ZrTi2NbN4 [R3m], (11-20) surface plane, t_film = 6.1 Å | r2SCAN meta-GGA (remark: doubtful: it includes the strain energy of another functional's geometry) | surface energy 2.69 J/m²
TaNbN2 [Imm2], Ti on the Ta site, 1/9 substitution | DFT (PBEsol) (remark: doubtful) | net spin moment of the cell 0.003 μB | largest spin moment on one atom 0.000 μB